formula; system; method; remark; ⁹⁵Mo quadrupolar coupling constant CQ [MHz]
baddeleyite-type hafnium oxide; Mo_{Hf} defect, charge -2, spin 1, about C1 symmetry, nucleus: Mo with 6 O at 2.06 to 2.36 Å, part of the defect and with the most spin; DD-PBE0 on HSE06 geometries; "not checked against measurements; this charge is never the stable one; the sign means little, as η is near 1"; 4.20